Computed values

When Al4P3As in R3m, #160 is calculated with PET-OMAD-S (machine-learned potential), the volume is 21.0 Å³/atom.

We ran rVV10 on NbTa3S8 in P-3m1, #164 and found that its volume is 20.0 Å³/atom.